Computed values

With DFT (r2SCAN), we obtain for an O atom (bonded to 3 In and 1 Ga; 3.17 Å from the defect) at an O vacancy (charge +2; the missing O was bonded to 1 In and 2 Ga; nearest metals In at 2.2 Å, Ga at 2.4 Å, Ga at 3.2 Å, In at 3.7 Å and Ga at 3.8 Å) in amorphous In-Ga-Zn-O (In:Ga:Zn = 3:2:1) (remark: not checked against measurements; a learned potential made the glass; without the cell's charged background, about 0.2 eV higher per unit of positive charge; with the core hole its sign may differ) an initial-state O 1s binding-energy shift (relative to its element's mean in the defect-free film) of 0.61 eV and an initial-state O 1s binding-energy shift (relative to the same atom without the defect) of 0.03 eV.
Calculations on an O atom (of a hydroxyl; neighbours Ga at 1.84 Å (which has 4 O), Zn at 1.89 Å (4 O); H at 0.987 Å; 0.99 Å from the defect) at interstitial H (charge +1; as a hydroxyl; nearest metals Zn at 2.4 Å, Ga at 2.5 Å, Ga at 2.8 Å, Ga at 2.8 Å and Ga at 2.9 Å) in amorphous Ga-Zn oxide (Ga:Zn = 2:1) with DFT (r2SCAN) (remark: not checked against measurements; a learned potential made the glass; includes a lasting rearrangement of the glass; without the cell's charged background, about 0.2 eV higher per unit of positive charge; with the core hole its sign may differ) yield an initial-state O 1s binding-energy shift (relative to its element's mean in the defect-free film) of 0.73 eV and an initial-state O 1s binding-energy shift (relative to the same atom without the defect) of 0.97 eV.